## La2Ni4AlP3 [P-4m2], Zn substituting for Al, 1 in 4
optB88-vdW results
DOS within ~0.4 eV of EF: 0.591 states/eV per atom

## Zr2V3W [R-3m]
r2SCAN meta-GGA results
DOS within ~0.4 eV of EF: 1.368 states/eV per atom

## AlPdIrZr [F-43m], tantalum substitutional on zirconium (Ta_Zr), sublattice concentration 1/8
mBEEF results
DOS within ~0.4 eV of EF: 0.548 states/eV per atom

## Sc10Ge4N3 [I4/mmm], S substituting for N (site 1 of 2), 1 in 6
r2SCAN meta-GGA results
DOS within ~0.4 eV of EF: 0.650 states/eV per atom

## Zr5Si3N [P63/mcm], Ge substituting for Si, 1 in 12
DFT-LDA results
DOS within ~0.4 eV of EF: 0.451 states/eV per atom

## Bi4As3 [R-3m]
r2SCAN meta-GGA results
remark: doubtful
DOS within ~0.4 eV of EF: 0.509 states/eV per atom

## A15 V3Ir [Pm-3n], Ru substituting for Ir, 1 in 8
r2SCAN+SOC results
DOS within ~0.4 eV of EF: 0.701 states/eV per atom

## Ni14FeMo [P4/mmm], neutral nickel monovacancy (V_Ni) (site 1 of 5), 32-atom supercell
r2SCAN meta-GGA results
DOS within ~0.4 eV of EF: 0.928 states/eV per atom
degree of spin polarisation around EF: -57.12 %
net spin magnetisation per cell: 21.36 Bohr magnetons
maximum spin magnetic moment on a single atom: 3.332 Bohr magnetons

## W6V2CN7 [P3m1], sulfur substitutional on nitrogen (S_N) (site 3 of 7), S doping level: 4.76%
HSE06 hybrid DFT results
DOS within ~0.4 eV of EF: 0.324 states/eV per atom

## PbInZn4Si2As8 [Amm2]
TASK results
DOS within ~0.4 eV of EF: 0.284 states/eV per atom

## Al5Co2 [P63/mmc], manganese substitutional on aluminum (Mn_Al) (next to 6 Al and 6 Co), sublattice concentration 1/20
HSE06 hybrid DFT results
DOS within ~0.4 eV of EF: 0.205 states/eV per atom
degree of spin polarisation around EF: -3.53 %
net spin magnetisation per cell: 5.566 Bohr magnetons
maximum spin magnetic moment on a single atom: 3.782 Bohr magnetons

## AuNiTe4 [P2/m]
r2SCAN+rVV10 results
DOS within ~0.4 eV of EF: 0.513 states/eV per atom

## Cu13Pd2 [P-1], silver substitutional on palladium (Ag_Pd), sublattice concentration 1/4
DFT (PBEsol) results
DOS within ~0.4 eV of EF: 0.315 states/eV per atom

## delafossite PdRhO2, neutral rhodium monovacancy (V_Rh), 28-atom supercell
r2SCAN meta-GGA results
DOS within ~0.4 eV of EF: 0.487 states/eV per atom

## Sc8P3S4O [R-3m], arsenic substitutional on phosphorus (As_P), sublattice concentration 1/6
r2SCAN meta-GGA results
DOS within ~0.4 eV of EF: 0.400 states/eV per atom

## Hf8CN4 [R-3m], Zr substituting for Hf (3-fold site), 1 in 32
DFT (PBEsol) results
DOS within ~0.4 eV of EF: 0.425 states/eV per atom